[r2SCAN+rVV10] NaHoCdCl6 (space group P-31c): heat of formation = -2.15 eV atom⁻¹
[r²SCAN] Ag1 Au3 Sn1 (space group Cmcm, No. 63): heat of formation = -0.03 eV atom⁻¹
[r²SCAN] Ca2 O6 Rh1 Sn1 (space group P2₁/c, No. 14): heat of formation = -2.16 eV atom⁻¹
[r2SCAN+U] Co3 O6 Tl1 (space group C2/m, No. 12): heat of formation = -1.09 eV atom⁻¹
[r²SCAN] Ba2 Ge1 Sn2 (space group C2/m, No. 12): heat of formation = -0.62 eV atom⁻¹
[r²SCAN] Ba2Ag2Au4Al (space group I4/mmm): heat of formation = -0.50 eV atom⁻¹
[r²SCAN] Al1 Ti1 Zn1 Zr1 (space group P4mm, No. 99): heat of formation = -0.34 eV atom⁻¹
[r²SCAN] strontium hydroxyfluoride (space group Pmn2₁, No. 31): heat of formation = -2.78 eV atom⁻¹
[r²SCAN] Ag1 Ca2 Si1 (space group P2₁/m, No. 11): heat of formation = -0.40 eV atom⁻¹
[r2SCAN+rVV10] Br6 Gd1 Tl3 (space group P2₁/c, No. 14): heat of formation = -1.42 eV atom⁻¹
[r2SCAN+U+rVV10] Cr2 F12 Rb1 (space group P1, No. 1): heat of formation = -2.33 eV atom⁻¹
[r²SCAN] Sc1 Se3 U1 (space group Cmcm, No. 63): heat of formation = -1.85 eV atom⁻¹
[r²SCAN] Hg1 La2 O2 S2 (space group P4₂/nmc, No. 137): heat of formation = -2.52 eV atom⁻¹
[r²SCAN] Na3CrV2S6 (space group C2/m): heat of formation = -1.30 eV atom⁻¹
[r2SCAN+rVV10] C6H4Cl3NO2S (space group P21/c): heat of formation = -0.14 eV atom⁻¹
[r²SCAN] Ag1 Pt3 Sr2 Zn4 (space group P-4m2, No. 115): heat of formation = -0.64 eV atom⁻¹
[r²SCAN] MoPd8Pt2 (space group P-1): heat of formation = -0.09 eV atom⁻¹
[r²SCAN] K3YU2O9 (space group P-3m1): heat of formation = -3.11 eV atom⁻¹
[r²SCAN] Nd2 Ni12 P7 (space group P-6, No. 174): heat of formation = -0.78 eV atom⁻¹
[r²SCAN] manganese borohydride (space group P-4n2, No. 118): heat of formation = -0.11 eV atom⁻¹
[r²SCAN] Au1 Ti2 V1 (space group P4₂/mmc, No. 131): heat of formation = -0.32 eV atom⁻¹
[r²SCAN] Cu1 Pb1 Y1 (space group P6₃mc, No. 186): heat of formation = -0.51 eV atom⁻¹
[r²SCAN] YMnAlS4 (space group Imma): heat of formation = -1.56 eV atom⁻¹
[r2SCAN+U+rVV10] Cl6 Co1 Ir1 Tl1 (space group C2, No. 5): heat of formation = -0.89 eV atom⁻¹